Simulation summary

Task: estimate the PBEsol result for B interstitial at the Σ5 (210)[001] symmetric tilt GB in fcc Cu (one B atom per 0.14 nm² of boundary, pulled along its normal at 0 K with the lateral lattice held, 30-site bicrystal 3.6 Å across at its narrowest with boundaries 12 Å apart, strain counted from the clean bicrystal's length, tension positive) (remark: not fully relaxed).
Answer: normal stress at 29.25% elongation 15.3 GPa and normal stress at 30% elongation 15.2 GPa